DFT results

Calculations on the reaction O-H* + O-HfBr3* → (O)2HfBr2* + HBr (later ligand exchange; following O-H* + HfBr4 → O-HfBr3* + HBr; the grafted Hf is bonded to one O and one OH of the surface) on OH-terminated amorphous SiO₂ (4.1 OH/nm²) (1.45 nm² surface cell) with rev-vdW-DF2//r²SCAN+rVV10 (remark: r2SCAN+rVV10 missed its lab check on barriers; one patch of a glass that a learned potential made) yield an E_act of 0.60 eV, a reverse activation energy from the adsorbed products of 0.21 eV and a max(E_j − E_i) over all states i and later states j of the reaction path, including the desorbed state of 0.74 eV.